Within SG4, Hf2ZrGe2 in P4/mbm, #127 (same cell size and shape as Hf2VGe2) is found to have a theoretical energy gap of 0.0 eV.
Within HSE06@PBE, KBaGeO3F in P-6m2, #187 is found to have a theoretical energy gap of 4.6 eV.
Within PBE0, CaH2 in P42/mnm, #136 is found to have a theoretical energy gap of 5.2 eV.
WO3 in Pbcn (+3.6% uniaxial strain along [001], other dimensions held) was studied in PBEsol0, where its theoretical energy gap equals 3.5 eV. Measurements on unstrained WO3 (phase not stated) find a band gap of 2.6 eV (direct).
Within HSE, TaAu3 in Pmmn, #59 (same cell size and shape as ZrAu3) is found to have a theoretical energy gap of 0.0 eV.
ZrNI in P4/nmm, #129 was studied in rev-vdW-DF2+SOC, where its theoretical energy gap equals 1.5 eV.
Mg2Zn3S2Te3 in R3m, #160 (-3% strain along the [1-100] axis, no transverse cell relaxation) was studied in HSE, where its theoretical energy gap equals 1.6 eV.
Pd5Bi in Cmme (+2.25% uniaxial strain along [100], other dimensions held) was studied in r²SCAN, where its theoretical energy gap equals 0.0 eV.
Within HSE, AlB4Sb5 in Imm2 is found to have a theoretical energy gap of 0.7 eV.
Zr2Al3Ni in R-3m was studied in r²SCAN, where its theoretical energy gap equals 0.0 eV.
Within r²SCAN, In2Al2NAs3 in P-4m2, #115 is found to have a theoretical energy gap of 0.2 eV.
Ba2Pt3CuSn4 in P-4m2, #115 (under an applied pressure of 1.5 GPa) was studied in HSEsol, where its theoretical energy gap equals 0.0 eV.